Task: estimate the PBEsol result for LaAu3B (Pm-3m).
Answer: lowest optical phonon at the zone centre (negative if imaginary) -116.7 cm⁻¹

Q: What does PBEsol give for Ni4NbWAl6 (#12)?
A: The lowest optical phonon at the zone centre (negative if imaginary) is 51.00 cm⁻¹.

Task: estimate the PBEsol result for Nb4Mn (#87).
Answer: lowest optical phonon at the zone centre (negative if imaginary) 155.9 cm⁻¹

Q: What does r²SCAN give for Sc4PdNi2Cu (#166) ((10-10) biaxial strain, ε = -0.5%)?
A: The lowest optical phonon at the zone centre (negative if imaginary) is 71.82 cm⁻¹.

Q: What does PET-OMat-S (machine-learned potential) give for Ti4InSiC2 (#187)?
A: The lowest optical phonon at the zone centre (negative if imaginary) is 75.35 cm⁻¹.

Task: estimate the PBEsol result for SnGe6Si (#156) (at a pressure of 1 GPa).
Answer: lowest optical phonon at the zone centre (negative if imaginary) 40.15 cm⁻¹

Task: estimate the r²SCAN result for LiMgH3 (#161) (+1.5% shear, axes [11-20] and [1-100]).
Answer: lowest optical phonon at the zone centre (negative if imaginary) 202.5 cm⁻¹, mean electronic relative permittivity 3.605 and long-wavelength refractive index (mean over directions) 1.899

Task: estimate the PBEsol result for Ru2C (#58) (in the unit cell of Co2C).
Answer: lowest optical phonon at the zone centre (negative if imaginary) 162.5 cm⁻¹